First-principles data

Calculations on a regular Si-Si bond with added H and Cl near the interface of SiO2 on Si(001) (model 2) (1.9 Å into the Si from interface 1) with HISS (remark: one site in one model; not checked against measurements) yield a binding energy (positive if bound) relative to a free H atom and a free Cl atom (charge +2 before and after) of 4.39 eV, a binding energy (positive if bound) relative to a free H atom and a free Cl atom (charge +1 before and after) of 4.53 eV, a binding energy (positive if bound) relative to a free H atom and a free Cl atom (charge 0 before and after) of 4.70 eV, a binding energy (positive if bound) relative to a free H atom and a free Cl atom (Fermi level at the VBM of Si) of 4.70 eV, a binding energy (positive if bound) relative to a free H atom and a free Cl atom (Fermi level at mid-gap of Si) of 4.70 eV and a binding energy (positive if bound) relative to a free H atom and a free Cl atom (Fermi level at the CBM of Si) of 4.70 eV.